| Compound | Space group | Case | Functional | Remark | Result |
|---|---|---|---|---|---|
| single Al impurity atom in glassy SiOₓ with x = 1.5 | - | defect charge +1, E_F at mid-gap, mean over cells (lowest-energy site in each) | HSE06 on r2SCAN geometries | not checked against measurements; the glass is a bond-switching model | solution energy (against a free Al atom) -1.68 eV |
| an extra Cu atom in amorphous MgAl2O4 | - | charge -1, Fermi level at mid-gap, mean over cells' lowest sites | PBEsol on r2SCAN geometries | not checked against measurements; a learned potential made the glass | solution energy (against bulk Cu) 3.73 eV; solution energy (against a free Cu atom) -0.34 eV |
| ruthenium monosilicide | Pm3̄m | B bound to the Si vacancy, B with 4 Ru and 1 Si neighbors, incl. vacancy formation, μ_B from B₂H₆ with H₂ released, μ_Si from pure Si | r2SCAN+rVV10 on rescaled r2SCAN geometries | not checked against measurements | solution energy (without zero-point energy) 1.71 eV; solution energy (with zero-point energy from r2SCAN) 1.36 eV |
| AlN₂Ti | I4₁/amd | Zn_Al defect, ordered phase of the alloy | r2SCAN | not checked against measurements | solution energy (against bulk Zn and bulk Al) 2.30 eV |